First-principles data

At the r2SCAN level, a substitutional Ag impurity at the Cd site (site 2 of 3) in magnesium zinc cadmium oxide Mg2ZnCd3O6 (Cm) (1 of 6 replaced) shows a M_tot per cell of 1 Bohr magnetons and a highest spin magnetic moment among all atomic sites of 0.288 Bohr magnetons.
At the B3LYP level, Sb substituting for Se in β-InSe (P63/mmc) (1 in 16) (remark: doubtful) shows a M_tot per cell of 0.500 Bohr magnetons and a highest spin magnetic moment among all atomic sites of 0.127 Bohr magnetons.
At the PBE level, a substitutional Al impurity at the Si site (site 2 of 2) in TiSiO4 (P2) (1 of 6 replaced) shows a M_tot per cell of 1 Bohr magnetons and a highest spin magnetic moment among all atomic sites of 0.090 Bohr magnetons.
At the LDA level, a neutral Ni vacancy defect in L11 NiCu (32-site supercell) shows a M_tot per cell of 1.414 Bohr magnetons and a highest spin magnetic moment among all atomic sites of 0.127 Bohr magnetons.
According to revPBE+D3(BJ), a substitutional Ge impurity at the As site in ordered InP0.75As0.25 (R3m) (1 of 4 replaced) (remark: doubtful: the moment doesn't fit the electron count, so bands are partly filled on this k-mesh) has a M_tot per cell of 0.559 Bohr magnetons and a highest spin magnetic moment among all atomic sites of 0.106 Bohr magnetons.
At the PBEsol level, Ga substituting for C in MnFeC2O6 (R-3) (1 in 8) (remark: not the ground state) shows a M_tot per cell of 37 Bohr magnetons.
At the PW91+U level, a substitutional Ti impurity at the vanadium site in AuSbV2O7 (C2) (16.7% Ti doping) shows a M_tot per cell of 0.969 Bohr magnetons and a highest spin magnetic moment among all atomic sites of 0.190 Bohr magnetons.
At the r²SCAN+D3(BJ)-ATM level, a substitutional F impurity at the O site (site 2 of 4) in hafnium zirconium titanium oxide HfZr2TiO8 (P2) (1 of 32 replaced) shows a M_tot per cell of 1 Bohr magnetons and a highest spin magnetic moment among all atomic sites of 0.207 Bohr magnetons.